Computed values

ordered LiIn₀.₅Al₀.₅S₀.₅Se₁.₅ in P1 was studied in PBEsol, where its calculated band gap equals 2.28 eV.
Within SG4, AuIn4P2 in C2/m is found to have a calculated band gap of 0.00 eV.
Ag1 Au1 Cl4 in C2/m (fixed AgAuBr₄ cell) was studied in r2SCAN+D3(BJ), where its calculated band gap equals 0.89 eV.
Ag1 Mg3 Y4 in P4/mmm was studied in HSEsol, where its calculated band gap equals 0.00 eV.
Ni1 Pd1 Sn2 in P4mm was studied in sX-LDA, where its calculated band gap equals 0.00 eV.
Within GW (G0W0@r2SCAN), Al1 Ga5 P4 Sb2 in Pmm2 is found to have a calculated band gap of 1.16 eV.
Ag2 Mg2 Sr1 in I4/mmm was studied in HSE06, where its calculated band gap equals 0.00 eV.
TaVCo6 in Pmm2 was studied in PBEsol, where its calculated band gap equals 0.00 eV.
Within evGW0@r2SCAN, Al2 B2 Ga1 P5 in R3m is found to have a calculated band gap of 1.66 eV.
Within PBEsol+DMFT, Li2 Ni1 O4 Pb1 in P2/m is found to have a calculated band gap of 2.03 eV.
Within HSE06, C4 Ca3 Mg1 N8 in R3̄m is found to have a calculated band gap of 4.80 eV.
ordered InAs₀.₅SbP₂.₅ in I4̄m2 (fixed In₂AsAl₂P₅ cell) was studied in HSE06, where its calculated band gap equals 0.00 eV.
Within SOGGA, Ag1 Au1 Mo16 in C2/m is found to have a calculated band gap of 0.00 eV.
Within WC, MnNiZn4Cd2 in P4/mmm is found to have a calculated band gap of 0.00 eV.
Co6 Ga4 Li1 Zn1 in I4/mmm (-0.5% (100) biaxial strain) was studied in HSE06, where its calculated band gap equals 0.00 eV.
Measurements on unstrained Ge2 Rh2 U1 (phase not stated) find a band gap of 0 eV (a metal, no gap). Within HSE06, Ge2 Rh2 U1 in I4/mmm (uniaxially strained by +0.8% along [100]) is found to have a calculated band gap of 0.00 eV.
Within HSEsol, C8H7BrO2Ru in P-1 is found to have a calculated band gap of 3.71 eV.
Cd1 La3 O4 in R3̄m (at the lattice parameters of Cm3CdO4) was studied in LDA+U, where its calculated band gap equals 0.00 eV.
Within PBEsol+DMFT, Al5 Ni2 Pt1 in I4/mmm is found to have a calculated band gap of 0.00 eV.
Within r2SCAN, Co1 Ni1 Ru1 in P3m1 is found to have a calculated band gap of 0.00 eV.
Within HSE06, MgSnH6 in R-3 is found to have a calculated band gap of 1.85 eV.
Within MS2, Ge2 S1 Sn1 Te2 in P3̄m1 is found to have a calculated band gap of 0.00 eV.
C₇H₄BrNO in P2₁ (pressure: 1 GPa) was studied in GW (G0W0@PBEsol), where its calculated band gap equals 4.75 eV.
Within HSE06, Ge1 Sc4 Se7 in P3̄m1 (uniaxially strained by +1.5% along [112̄0]) is found to have a calculated band gap of 1.67 eV.